Computed values

## wide sample 6 of the C-doped a-Ti$_{0.50}$(Si,Ge)0.50/Si$_{0.5}$Ge$_{0.5}$ contact stack (dopant on Ge site 24 of the film, coordination shell of 7 Ti)
HSE06 (VASP, unrelaxed) results
energy of segregation from the bulk: -0.06 eV
ΔΦ$_{Bn}$: -0.001 eV

## S for Si in plane 5 (site 8, with 4 Si as neighbours) at a contact of amorphous Ti0.50Si0.50 on Si, wide sample 1
HSE06 with spin–orbit coupling results
energy of segregation from the bulk: -0.26 eV
ΔΦ$_{Bn}$: -0.356 eV

## Ga-on-Si defect in atomic layer 3 (site 1, next to 4 Si atoms) of the Si/amorphous Ti$_{0.50}$Si$_{0.50}$ junction, sample 2
HSE06 with spin–orbit coupling results
energy of segregation from the bulk: -1.31 eV
ΔΦ$_{Bn}$: 0.260 eV

## B substituting for Si in plane 2 (site 5, 4 Si neighbors) at the a-Ti$_{0.50}$Si$_{0.50}$/Si interface, wide sample 6
r²SCAN (VASP, relaxed) results
energy of segregation from the bulk: -0.67 eV
ΔΦ$_{Bn}$: 0.158 eV
dopant-induced volume change ΔV: -13.4 Å3

## Al substituting for Ge in atomic layer 1 (site 7, coordinated by 3 Ti, 2 Ge and 1 Si) in wide sample 3 of the interface between Si$_{0.5}$Ge$_{0.5}$ and amorphous Ti$_{0.50}$(Si,Ge)0.50
HSE06 with spin–orbit coupling results
energy of segregation from the bulk: -0.99 eV
ΔΦ$_{Bn}$: 0.069 eV

## As substituting for Si in atomic layer 1 of the interface between amorphous Ti$_{0.50}$Si$_{0.50}$ and Si (site 3, coordinated by 4 Ti and 2 Si, sample 7)
r²SCAN (VASP, relaxed, k points: 4) results
energy of segregation from the bulk: -1.22 eV
ΔΦ$_{Bn}$: -0.04 eV
dopant-induced volume change ΔV: 1.37 Å3

## In for Si in plane 4 (site 1, with 2 Ge and 2 Si as neighbours) at a contact of amorphous Ti0.62(Si,Ge)0.38 on Si0.5Ge0.5, sample 1
HSE06 with spin–orbit coupling results
energy of segregation from the bulk: -0.16 eV
ΔΦ$_{Bn}$: 0.518 eV

## substitutional gallium impurity at the a-Ti$_{0.50}$(Si,Ge)0.50-on-Si$_{0.5}$Ge$_{0.5}$ contact (sample 2, atomic plane 3, Si site 1, first shell of 2 Ge and 2 Si)
HSE06 with spin–orbit coupling results
energy of segregation from the bulk: -0.69 eV
ΔΦ$_{Bn}$: 0.316 eV

## Sb-doped a-Ti$_{0.50}$(Si,Ge)0.50/Si$_{0.5}$Ge$_{0.5}$ junction (dopant in place of Ge at film site 3, adjacent to 1 Ti and 3 Ge, sample 11)
r²SCAN (VASP, unrelaxed, k points: 4, spin orbit: False) results
energy of segregation from the bulk: -1.66 eV
ΔΦ$_{Bn}$: -0.143 eV

## substitutional gallium impurity at the a-Ni$_{0.50}$(Si,Ge)0.50-on-Si$_{0.5}$Ge$_{0.5}$ contact (sample 1, atomic plane 3, Si site 1, first shell of 2 Ge and 2 Si)
HSE06 with spin–orbit coupling results
energy of segregation from the bulk: -0.4 eV
ΔΦ$_{Bn}$: 0.425 eV

## P in a void of the film (site 2, with 3 Ti and 5 Si as neighbours) at a contact of amorphous Ti0.50Si0.50 on Si, sample 23
r²SCAN (VASP, unrelaxed, k points: 2) results
energy of segregation from the bulk: 2.50 eV
ΔΦ$_{Bn}$: 0.039 eV

## P-doped a-Ti$_{0.50}$(Si,Ge)0.50/Si$_{0.5}$Ge$_{0.5}$ interface (sample 4, dopant on Si site 1 in layer 1, coordination 2 Ti + 1 Ge + 3 Si)
r²SCAN (our DFT code, unrelaxed, k points: 2) results
energy of segregation from the bulk: -0.64 eV
ΔΦ$_{Bn}$: -0.092 eV